CoFe2Pd (P4/mmm) by PBE -> elastic constant C11 265.6 GPa, elastic constant C12 86.21 GPa, elastic constant C13 145.4 GPa, elastic constant C33 231.9 GPa, elastic constant C44 92.04 GPa
C15 Cu2Mg by PBE -> lattice constant a 7.049 Å [experimental value: a = 7.04 Å (Cu2Mg type (C15))]
TaCrN2 (P3m1) by PBEsol -> magnetic moment 0.30 μB/atom
ordered W0.5Mo0.5Si2 (P21/m), neutral vacant W site, 24-atom supercell, elemental reference states by PBE (remark: doubtful: it includes the strain energy of another functional's geometry) -> formation energy 3.04 eV
O6Pb2SnTi (Amm2), (010) surface plane, 4.0-Å-thick slab by LDA -> electron affinity 4.20 eV
ordered HgS0.5Te0.5 (R3m), (11-20) surface plane, 6.6-Å-thick slab by PBE -> ionization potential 5.18 eV
Mo2S3Se (Cm) by PBE (remark: doubtful: it includes the strain energy of another functional's geometry) -> formation energy -0.83 eV/atom
Cu2ScY (P4/mmm) by LDA -> volume 17.7 Å³/atom
In2Te5 (diindium pentatelluride) (Cmc21), 2D sheet, 1 ML by PBEsol -> ionization potential 5.00 eV
C54-titanium disilicide, (010) surface plane, 12.3-Å-thick slab by PBE (remark: doubtful: it includes the strain energy of another functional's geometry) -> surface energy 1.90 J/m2
3R-gallium(II) selenide, 2D sheet, 1 ML by PBE+D3(BJ) -> cleavage energy 0.31 J/m2
C27In2Si25 (R3m), far configuration by PBE -> computed widest gap near the Fermi level 1.267 eV, computed gap between filled and empty levels 0.000 eV
ordered Hf0.5Zr0.5O2 (P21) by HSE06@PBE -> computed smallest direct gap 5.747 eV
C6Ge4SiSn (Cm) by PBEsol -> computed band gap 1.18 eV
CCr2NNb2 (P4mm) by r2SCAN -> density of states within about 0.2 eV of the Fermi level 0.408 states/eV per atom
gamma-indium(II) selenide by HSE06 -> computed smallest direct gap 1.016 eV [experimental value: smallest direct gap 1.35 eV (rhombohedral)]